DFT results

At the CCSD(T)//PBE0-D3(BJ) level, the gas-phase reaction GeCl2(NCMe) → GeCl2 + MeCN (NCMe: acetonitrile) (remark: not checked against measurements) shows a bond dissociation energy at 298 K (as an enthalpy) of 39.1 kJ/mol.
At the r2SCAN molecular dynamics level, the recoil ejection of As from the surface of pristine (110) facet of GaAs (single recoil event of 7.916 eV, outermost As knocked outward at 0° to the surface normal, 3 As-Ga bonds to the substrate, 1.35 nm² supercell at 0 K) shows a vertical rise Δz of As at 13.18 fs of 0.58 Å, a vertical rise Δz of As at 24.25 fs of 1.03 Å, a vertical rise Δz of As at 39.73 fs of 1.56 Å, a vertical rise Δz of As at 58.73 fs of 2.07 Å, a vertical rise Δz of As at 81.86 fs of 2.56 Å and a vertical rise Δz of As at 109.38 fs of 3.01 Å.
At the rev-vdW-DF2 level, Ti(HN(CH3)2)CpN adsorbed on N/Ti-terminated TiN(100) shows a longest C-C bond length in the adsorbate of 1.44 Å.
According to r2SCAN+rVV10 on rescaled PBEsol geometries, the Mn solute atom at the (111) surface of Cu (copper) (Fm-3m, cubic) (unreconstructed Cu(557), A steps ({100} microfacets), 12.4 Å wide terraces, 1 Mn atom per 7.6 Å of step edge, with respect to Mn replacing a first-layer Cu atom in the middle of the terrace) (remark: not checked against measurements; a single point with large forces left, so relaxing it would change the energy) has an E_site (solute replacing Cu at the step edge) of -0.02 eV, a relative energy of the solute on a first-layer Cu lattice site at the base of the step of 0.01 eV, a relative energy of the step-bound adatom configuration (additional Cu atom taken at the bulk energy per atom) of 0.17 eV and a site energy of the solute adsorbed on the terrace, with a bulk reservoir for the extra copper atom of 0.82 eV.